Compound	Space group	Case	Functional	Remark	Result	experiment
Zn3CuO4	Pm-3m	-	vdW-DF-C09	doubtful: the cell and its end members may not have kept one structure	alloy formation enthalpy from the Fm3̄m parent compounds ZnO and CuO -9.055 meV per atom	-
CdZn4Se4Te	R3m	(11-20) surface, 8.2 Å film	DFT-PBEsol	-	electron affinity 3.88 eV	-
Zn2WMoN4	P-6m2	-	DFT-r2SCAN	-	cell volume per atom 9.8 Å³ per atom	-
HfMoCN	#157	chromium-for-molybdenum substitution (Cr_Mo) (6-fold site), 16.7% Cr doping	DFT-r2SCAN	-	lattice parameter a 5.265 Å; c-axis length 5.871 Å; ⟨dNN⟩ (dopant site, 6-fold coordination) 2.082 Å; relative change in mean atomic volume -1.472 %	-
ZnBi2O6	P-31m	(10-10) surface, 9.5 Å film	DFT-HSE06	-	calculated direct gap Eg,dir 2.109 eV	ZnBi2O6 (P42/mnm): band gap 1.8 eV (approximate, n-type conductor)
TaPd₇	#12	neutral palladium vacancy (V_Pd) (next to 10 Pd and 2 Ta), 32-atom supercell, Pd-rich conditions	DFT-HSE06	doubtful: it includes the strain energy of another functional's geometry	E_form 2.11 eV	-
TaMo4S10	Cm	-	SG4	doubtful: it includes the strain energy of another functional's geometry	formation energy -0.97 eV atom⁻¹	-
KLiCu2Cl4	I222	(001) surface, 12.0 Å film	DFT-HSE06	-	calculated bandgap energy 3.90 eV	-
HfS₃	#11	-	DFT-HSE06	-	calculated max. energy gap near EF 1.977 eV; calculated HOMO-LUMO gap 1.977 eV	optical gap 1.95 eV (ZrSe3 type, diffuse reflectance spectroscopy)
Mg₁₂RhIn₃	#123	neutral hydrogen interstitial defect (Hᵢ), supercell of 32 atoms	r2SCAN+D3(BJ)	-	electronic density of states near the Fermi level (within about 0.4 eV) 0.391 states/eV per atom	-
Ba2Au4Sn3Sb	C222	-	SG4	-	electronic density of states near the Fermi level (within about 0.4 eV) 0.450 states/eV per atom	-
Zr₃SnTe₈	#186	neutral tellurium vacancy (V_Te) (site 4 of 4), supercell of 24 atoms	DFT-PBEsol	-	electronic density of states near the Fermi level (within about 0.4 eV) 0.420 states/eV per atom	-
V₄MoPt₅(110) surface	#123	film thickness 5.7 Å	DFT-PBEsol	-	work function φ 4.81 eV	-
SrPt₄As₆	#15	sulfur-for-arsenic substitution (S_As) (site 1 of 3), 1 out of 24	PET-OMat-S (machine-learned potential)	-	energy of substitution 0.21 eV	-
FrKI₂	#166	-	DFT-PBEsol	-	calculated bandgap energy 3.57 eV	-
Sn2Ge3Se4Te	Cm	(010) surface, 4.1 Å film	DFT-r2SCAN	-	electron affinity 3.82 eV	-
TiNb5Al2C4	P3m1	Zr substituting for Nb (site 2 of 5), 1 in 20	r2SCAN+D3(BJ)	-	energy of substitution -0.23 eV	-
Ag₂HgSiS₄	#31	-	WC	-	calculated bandgap energy 0.51 eV	-
LiAgBi₂ZrO₄Se₂	#119	-	MACE-MPA-0 (machine-learned potential)	-	alloy formation enthalpy from the I4/mmm parent compounds Li₂Bi₂ZrO₄Se₂ and Ag₂Bi₂ZrO₄Se₂ -3.237 meV per atom	-
hexagonal K₃Bi(0001) surface	#194	film thickness 21.7 Å	DFT-r2SCAN	-	specific surface energy 0.20 J/m²	-
InGa3Al4As8	Pm	-	DFT-r2SCAN	-	lattice parameter a 6.989 Å; unit cell dimension b 4.039 Å; c-axis length 13.31 Å	-
Sr₂Zn₃(110) surface	#64	film thickness 5.0 Å	DFT (LDA)	-	electronic density of states near the Fermi level (within about 0.2 eV) 0.779 states/eV per atom	-
Co₄InSn₄Pb₃	#38	-	optB88-vdW	doubtful: it includes the strain energy of another functional's geometry	formation energy 0.10 eV atom⁻¹	-
Eu₃GaO₆	#36	-	DFT-r2SCAN	-	largest local spin magnetic moment μ_spin 5.893 μ_B	-